DFT results

ZrTa2 (I4/mmm) by EAM (force field) (remark: without LO-TO splitting) -> ω_max(Γ) 179 cm^-1
MoSSe, sheet, uniaxial strain of +3.6% parallel to the shortest primitive vector, no Poisson relaxation by PET-OMAD-S (machine-learned potential) (remark: without LO-TO splitting) -> ω_max(Γ) 423 cm^-1